First-principles data

Calculations on one impact of a neutral 36 eV Ar atom on (0001) face of graphite (incident along the normal, on a line that passes 0.70 Å from C at the top and 0.72 Å from C at the top, slab at 0 K) with r2SCAN molecular dynamics (remark: not checked against measurements; one trajectory, not a mean) yield a number of unhealed bond breaks in the slab of 0.00. Calculations on one impact of a neutral 5 eV Cl atom on 1L-MoS2 (incident along the normal, aimed at a point 0.1 Å from the highest Mo atom, on a line that passes 1.77 Å from S at the top and 1.80 Å from S at the top, slab at 0 K) with r2SCAN molecular dynamics (remark: not checked against measurements; one trajectory, not a mean) yield a number of unhealed bond breaks in the slab of 0.00. With r2SCAN molecular dynamics, we obtain for one impact of a neutral 4 eV Xe atom on clean Pt(111) surface (approach at 45° from perpendicular, extrapolated incoming path passing two first-layer Pt atoms at 1.17 and 1.94 Å, target temperature 0 K) (remark: not checked against measurements; one trajectory, not a mean) a number of unhealed bond breaks in the slab of 0.00. With r2SCAN molecular dynamics, we obtain for one impact of a neutral 15 eV He atom on clean W(100) surface (incident along the normal, on a line that passes 0.81 Å from W at the top and 1.67 Å from W 1.5 Å below the top, slab at 0 K) (remark: not checked against measurements; one trajectory, not a mean) a number of unhealed bond breaks in the slab of 0.00.